An O_i⁰ center in Nb5S2 (I4/mmm, no. 139) (35-atom cell, Nb-rich) was studied in r2SCAN meta-GGA, where its E_f equals -3.1 eV.